Computed values

Within LDA, Zr3Hf3CN5 [P2/m, #10] is found to have an electronic density of states near the Fermi level (within about 0.4 eV) of 0.294 states/eV per atom.

CrMn2GaN [Pmm2] was studied in LDA, where its electronic density of states near the Fermi level (within about 0.4 eV) equals 0.995 states/eV per atom, its spin polarization near the Fermi level equals 2.79 % and its largest single-site spin moment (m_max) equals 0.961 μ_B.

Within rev-vdW-DF2, Cu3SSe2 [P4/nmm, #129] is found to have an electronic density of states near the Fermi level (within about 0.4 eV) of 0.745 states/eV per atom.

SnSi5C4Ge2 [P3m1, #156] (under biaxial strain of +3% in the (10-10) plane, other dimensions fixed) was studied in PBE+D3(BJ), where its electronic density of states near the Fermi level (within about 0.4 eV) equals 0.183 states/eV per atom.

Co7Sc4Ge6 [Im-3m, #229] (uniaxial [111] strain of +0.8%) was studied in r²SCAN, where its electronic density of states near the Fermi level (within about 0.4 eV) equals 0.549 states/eV per atom, its strain energy E_s equals 0.734 meV/atom and its σ (uniaxial, tension positive) equals 2.108 GPa.

WTa6Ge7 [C2/m, #12] was studied in SCAN, where its electronic density of states near the Fermi level (within about 0.4 eV) equals 0.530 states/eV per atom.

Within rev-vdW-DF2, Nb2SnPtSe8 [P3m1, #156] is found to have an electronic density of states near the Fermi level (within about 0.4 eV) of 0.386 states/eV per atom.

Hf2Ti3NbN6 [C2/m] (+2% biaxial strain in the (001) plane, other dimensions held) was studied in GGA-PBEsol, where its electronic density of states near the Fermi level (within about 0.4 eV) equals 0.429 states/eV per atom, its strain energy E_s equals 17.31 meV/atom and its mean biaxial stress (tension positive) equals 13.10 GPa.